crystal  space group  case  theory  result
tetragonal IrRhZr<sub>4</sub>(110)  I422  2 Zr termination above Zr and, on the other side, Zr termination above RhIr  r²SCAN  average surface energy 1.88 J/m2; isotropic part of the mean tensile surface stress 1.2 N/m
monoclinic AgInSeTe(110)  Cc  Ag termination above Te and, on the other side, Te termination above In  r²SCAN+rVV10  average surface energy 0.42 J/m2; isotropic part of the mean tensile surface stress 0.4 N/m
melilite-type CoGe<sub>2</sub>O<sub>7</sub>Sr<sub>2</sub>(110)  -  Sr termination above 2 O and, on the other side, GeO termination above 2 O  r²SCAN+U  average surface energy 1.09 J/m2; energy of the lowest unoccupied surface state below the CBM 0.53 eV; isotropic part of the mean tensile surface stress -0.2 N/m
rhombohedral CdInPS(10-11)  R3m  S termination above In and, on the other side, Cd termination above P  r²SCAN+rVV10  average surface energy 0.97 J/m2; isotropic part of the mean tensile surface stress 0.0 N/m
tetragonal InIr<sub>2</sub>Nb<sub>2</sub>Sb(101)  I-42d  Ir termination above NbSb and, on the other side, NbSb termination above Ir  r²SCAN  average surface energy 2.29 J/m2; isotropic part of the mean tensile surface stress 2.2 N/m
weberite-type Ag<sub>2</sub>F<sub>7</sub>FeMg(013)  -  2 F termination above F and, on the other side, 2 F termination above 2 F and AgMg<sub>2</sub>Fe  r²SCAN+U  average surface energy 0.57 J/m2; occupied surface-state level above the bulk VBM 0.56 eV; energy of the lowest unoccupied surface state below the CBM 0.24 eV; isotropic part of the mean tensile surface stress 0.6 N/m
tetragonal AgSeTe<sub>2</sub>(112)  I4mm  TeSe termination above AgTe and, on the other side, AgTe termination above TeSe  r²SCAN+rVV10  average surface energy 0.41 J/m2; isotropic part of the mean tensile surface stress 0.4 N/m
monoclinic GdLa<sub>15</sub>O<sub>24</sub>(001)  C2  LaO<sub>3</sub> termination above 2 La and, on the other side, La<sub>4</sub>O<sub>6</sub> termination above LaO<sub>3</sub>  r²SCAN  average surface energy 0.92 J/m2; occupied surface-state level above the bulk VBM 0.29 eV; energy of the lowest unoccupied surface state below the CBM 0.40 eV; isotropic part of the mean tensile surface stress 0.2 N/m
B20 AuBe(110)  -  a half-occupied layer of Be termination above Be and, on the other side, a half-occupied layer of Be termination above AuBe  r²SCAN  average surface energy 1.36 J/m2; isotropic part of the mean tensile surface stress 0.7 N/m
hexagonal AgCaP(10-10)  P-62m  AgCaP termination above Ag and, on the other side, Ag termination above P  r²SCAN  average surface energy 1.10 J/m2; isotropic part of the mean tensile surface stress 0.1 N/m
Cu2HgSnSe3S  Cm  (110) surface, ending in half a plane of Hg over Se  r²SCAN  average surface energy 0.37 J/m2; isotropic part of the mean tensile surface stress 0.0 N/m
skutterudite P<sub>3</sub>Rh(100)  -  P termination above Rh and, on the other side, P termination above P and Rh  r²SCAN  average surface energy 1.32 J/m2; isotropic part of the mean tensile surface stress -0.9 N/m
rhombohedral CdGaSSb(01-18)  R3m  a half-occupied layer of CdS termination above GaSb  r²SCAN+rVV10  average surface energy 0.67 J/m2; occupied surface-state level above the bulk VBM 0.39 eV; isotropic part of the mean tensile surface stress 0.4 N/m
tetragonal AgGa<sub>6</sub>Sr(100)  P4/mmm  SrAgGa<sub>2</sub> termination above 4 Ga and, on the other side, 4 Ga termination above SrAgGa<sub>2</sub>  r²SCAN  average surface energy 0.76 J/m2; isotropic part of the mean tensile surface stress 1.8 N/m
tetragonal Ag<sub>2</sub>AsCuSe<sub>4</sub>(101)  I-4  Se termination above Cu and, on the other side, Ag termination above Se, Ag, Se and As  r²SCAN+rVV10  average surface energy 0.45 J/m2; isotropic part of the mean tensile surface stress -0.3 N/m
cubic Y<sub>6</sub>Zn<sub>23</sub>(111)  Fm-3m  3 Zn termination above Zn and, on the other side, Zn termination above 3 Zn  r²SCAN  average surface energy 1.32 J/m2; isotropic part of the mean tensile surface stress 1.5 N/m
Mn2Ga5  P4/mbm  (100) surface, ending in Ga over Ga and Ga and, on the other side, ending in Mn over Ga  r²SCAN  average surface energy 1.03 J/m2; isotropic part of the mean tensile surface stress 1.4 N/m
monoclinic S<sub>2</sub>Se<sub>3</sub>Sn<sub>4</sub>(20-1)  C2/m  S termination above Sn and, on the other side, Sn termination above Se  r²SCAN+rVV10  average surface energy 0.27 J/m2; isotropic part of the mean tensile surface stress 0.5 N/m
YNi6Si6  P-4b2  (101) surface, ending in half a plane of Y over Ni3Si3 and, on the other side, ending in half a plane of Y over NiSi2  r²SCAN  average surface energy 1.89 J/m2; isotropic part of the mean tensile surface stress 0.8 N/m
orthorhombic AsCdPSn(110)  I2<sub>1</sub>2<sub>1</sub>2<sub>1</sub>  CdSnAs<sub>2</sub> termination above CdSnP<sub>2</sub> and, on the other side, CdSnP<sub>2</sub> termination above CdSnAs<sub>2</sub>  r²SCAN+rVV10  average surface energy 0.75 J/m2; isotropic part of the mean tensile surface stress 0.6 N/m
monoclinic In<sub>2</sub>S<sub>7</sub>Sn<sub>3</sub>(101)  P2<sub>1</sub>/m  Sn termination above S  r²SCAN  average surface energy 0.19 J/m2; isotropic part of the mean tensile surface stress 0.3 N/m
orthorhombic GeV<sub>5</sub>(110)  Cmmm  V termination above V, V, V and V and, on the other side, Ge termination above V  r²SCAN  average surface energy 2.59 J/m2; isotropic part of the mean tensile surface stress 1.9 N/m
tetragonal Bi<sub>4</sub>Ca<sub>10</sub>O<sub>3</sub>(101)  I4/mmm  CaO termination above Ca, CaO and Ca and, on the other side, Ca termination above Bi  r²SCAN+rVV10  average surface energy 0.56 J/m2; isotropic part of the mean tensile surface stress 1.3 N/m
monoclinic Ag<sub>2</sub>CdS<sub>3</sub>SiTe(110)  Cm  a half-occupied layer of Te termination above Ag and, on the other side, a half-occupied layer of Te termination above Cd  r²SCAN  average surface energy 0.42 J/m2; occupied surface-state level above the bulk VBM 0.30 eV; isotropic part of the mean tensile surface stress 0.0 N/m
AlPSe3S  P1  (001) surface, ending in half a plane of P over SeS and, on the other side, ending in half a plane of P over 2 Se  r²SCAN+rVV10  average surface energy 0.59 J/m2; occupied surface-state level above the bulk VBM 0.33 eV; energy of the lowest unoccupied surface state below the CBM 0.36 eV; isotropic part of the mean tensile surface stress 0.6 N/m
SrZn4Ge3  P4/mmm  (100) surface, ending in SrZn2Ge over Zn2Ge2 and, on the other side, ending in Zn2Ge2 over SrZn2Ge  r²SCAN  average surface energy 0.81 J/m2; isotropic part of the mean tensile surface stress 1.5 N/m
MoFe2 Laves phase  P63/mmc  (0001) surface, ending in Fe over Mo and, on the other side, ending in Mo over 3 Fe  r²SCAN  average surface energy 2.94 J/m2; isotropic part of the mean tensile surface stress 0.1 N/m
MnO<sub>3</sub>V-II(010)  -  O termination above V and, on the other side, MnO termination above O  r²SCAN  average surface energy 1.01 J/m2; isotropic part of the mean tensile surface stress 0.0 N/m
monoclinic AlCuSeTe(110)  Cc  Cu termination above Te and Cu and, on the other side, Te termination above Al  r²SCAN  average surface energy 0.42 J/m2; isotropic part of the mean tensile surface stress 0.4 N/m
tetragonal CrGeO<sub>6</sub>W(100)  P4<sub>2</sub>nm  3 O termination above CrGeW  r²SCAN+U  average surface energy 1.59 J/m2; occupied surface-state level above the bulk VBM 0.85 eV; isotropic part of the mean tensile surface stress 1.6 N/m
orthorhombic AlAuSrZn<sub>2</sub>(112)  Imm2  Au termination above SrZnAl and, on the other side, Zn termination above SrZnAl  r²SCAN  average surface energy 0.84 J/m2; isotropic part of the mean tensile surface stress 0.6 N/m
UPdGa  P-62m  (11-21) surface, ending in PdGa over U and, on the other side, ending in 2 Pd over 2 U  r²SCAN  average surface energy 1.24 J/m2; isotropic part of the mean tensile surface stress 1.1 N/m